Computed values

compound & symmetry & case & method & result \\
\hline
ScGe2GaSe5 & P3m1 & - & rVV10 & density of electronic states g(E) within roughly 0.2 eV on either side of the Fermi level 0.381 states/eV per atom \\
LaPt2Al & R-3m & - & rSCAN & density of electronic states g(E) within roughly 0.2 eV on either side of the Fermi level 0.539 states/eV per atom; mean Fermi speed 5.440 10⁵ m/s \\
AgSiF6 & P-1 & - & HSE06 & density of electronic states g(E) within roughly 0.2 eV on either side of the Fermi level 0.477 states/eV per atom \\
LiZn$_{2}$GaMg & I$\bar{4}$m2 & - & HSE06 & density of electronic states g(E) within roughly 0.2 eV on either side of the Fermi level 0.385 states/eV per atom \\
tetragonal YMn₂Ga₂C & P4/mmm, tetragonal & - & PBEsol & density of electronic states g(E) within roughly 0.2 eV on either side of the Fermi level 0.545 states/eV per atom; spin polarisation near the Fermi level -20.09 %; largest atomic spin magnetic moment 0.884 μB \\
IrPtCuAl & Pmmm & - & OFR2 & density of electronic states g(E) within roughly 0.2 eV on either side of the Fermi level 0.412 states/eV per atom; mean Fermi speed 4.114 10⁵ m/s \\
Ta$_{4}$AlGe & I422 & - & r2SCAN & density of electronic states g(E) within roughly 0.2 eV on either side of the Fermi level 0.550 states/eV per atom; Drude plasma energy ħω_p averaged over directions 3.592 eV; ab-plane unscreened plasma frequency 2.704 eV; bare c-axis plasma frequency ω$_{p}$,c 4.908 eV; direction-averaged ρλ 15.75 10⁻¹⁶ Ω m²; basal-plane ρλ 25.62 10⁻¹⁶ Ω m² \\
HfTiTe$_{6}$ & Pm & - & LDA & density of electronic states g(E) within roughly 0.2 eV on either side of the Fermi level 0.330 states/eV per atom \\
LaV2Si2C & P4/mmm & on the lattice of LaMo2Si2C & PBEsol & density of electronic states g(E) within roughly 0.2 eV on either side of the Fermi level 0.740 states/eV per atom; Drude plasma energy ħω_p averaged over directions 2.698 eV; ab-plane unscreened plasma frequency 2.838 eV; bare c-axis plasma frequency ω$_{p}$,c 2.393 eV; direction-averaged ρλ 20.15 10⁻¹⁶ Ω m²; basal-plane ρλ 17.04 10⁻¹⁶ Ω m² \\
Ni$_{4}$GaAlSn$_{2}$ & Pmmm & - & r2SCAN & density of electronic states g(E) within roughly 0.2 eV on either side of the Fermi level 0.289 states/eV per atom; modulus of rigidity (Hill average) 44.11 GPa; aggregate Young's modulus Y (VRH) 120.4 GPa; Hill-averaged Poisson ratio 0.364; polycrystalline P-wave velocity 4.891 km s⁻¹; transverse acoustic velocity v$_{T}$ in polycrystalline form 2.260 km s⁻¹ \\
AlB2-type YSi$_{2}$ & - & - & optB88-vdW & density of electronic states g(E) within roughly 0.2 eV on either side of the Fermi level 0.592 states/eV per atom; mean Fermi speed 6.883 10⁵ m/s \\
TaNbRh2Pt2Zn2 & C222 & - & WC & density of electronic states g(E) within roughly 0.2 eV on either side of the Fermi level 0.395 states/eV per atom \\
Ag$_{5}$Sn & R32 & +3.6% biaxial strain in the (10-10) plane & WC & density of electronic states g(E) within roughly 0.2 eV on either side of the Fermi level 0.261 states/eV per atom \\
MoPdNi2Ge2 & P4mm & -0.5% uniaxial strain along [001] & HSE06 & density of electronic states g(E) within roughly 0.2 eV on either side of the Fermi level 0.493 states/eV per atom; E$_{strained}$ − E$_{unstrained}$ 0.196 meV per atom; uniaxial tensile stress (negative in compression) -0.973 GPa \\
Mg$_{2}$Y$_{2}$LuIn & P$\bar{3}$m1 & -0.75% biaxial strain in the (0001) plane & PBEsol & density of electronic states g(E) within roughly 0.2 eV on either side of the Fermi level 0.833 states/eV per atom; E$_{strained}$ − E$_{unstrained}$ 1.215 meV per atom; average of the two in-plane principal stresses (tension taken as positive) -1.078 GPa \\
Hf$_{3}$SSe$_{4}$Te & P3m1 & -1% uniaxial strain along [11-20] & LDA+SOC & density of electronic states g(E) within roughly 0.2 eV on either side of the Fermi level 0.188 states/eV per atom \\